## Sr$_{2}$Au (#58)
HSE06 results
electronic density of states near the Fermi level (within about 0.2 eV): 0.550 states/eV per atom
Voigt–Reuss–Hill shear modulus: 10.56 GPa
VRH-averaged elastic modulus E: 27.12 GPa
Poisson's ratio (Hill): 0.283
longitudinal sound speed in the polycrystalline material: 2.689 km s⁻¹
speed of sound (shear waves, polycrystal): 1.478 km s⁻¹